PtSe2 (Pnma) by hybrid DFT (HSE06) -> calculated minimum direct band gap 0.89 eV, calculated band gap with SOC 0.20 eV, calculated direct gap E_g,dir with spin-orbit coupling included 0.87 eV; vs measured: PtSe2 (1T, P-3m1): band gap = 0.62 eV (film, bilayer, scanning tunneling spectroscopy)
Ag2BiNa4P (Amm2) by hybrid DFT (HSE06) -> calculated minimum direct band gap 1.12 eV, calculated band gap with SOC 0.88 eV, calculated direct gap E_g,dir with spin-orbit coupling included 0.93 eV
F4ORe (C2/c) by hybrid DFT (HSE06) -> calculated minimum direct band gap 3.07 eV
MoO6Sr2Tm (C2/m) by r2SCAN+U (remark: 4f levels left out) -> calculated minimum direct band gap 1.13 eV